First-principles data

At the DFT (r2SCAN) level, YMg4Ag2 in Cmmm shows a resistivity times mean free path along worst axis of 13.5 ×10⁻¹⁶ Ω m².
At the DFT (r2SCAN) level, Zr11Ir4Zn9 in Cmmm shows a states at the Fermi level of 0.48 per eV per atom.